PbMg$_{4}$S$_{3}$Se$_{2}$ [C2/m] was studied in DFT (PBEsol), where its average nearest-neighbor distance around S (CN = 6) equals 2.705 Å.

Within r2SCAN meta-GGA, SrMg$_{4}$S$_{5}$ [C2/m] is found to have an average nearest-neighbor distance around S (CN = 6) of 2.700 Å.